DFT results

At the r²SCAN+rVV10 level, Hf₀.₂₅Zr₀.₇₅O₂:Ga (Pca2₁, 12.5% cation-site substitution, 3.12% of O sites vacant for charge balance) (stress-free, one quasi-random Zr21Hf7Ga4O62 cell) (remark: the polar phase is strongly distorted) shows a mean Born effective charge of Ga of 3.45 e, a mean Born effective charge of Zr of 5.28 e, a mean Born effective charge of Hf of 5.15 e and a mean Born effective charge of O of -2.59 e.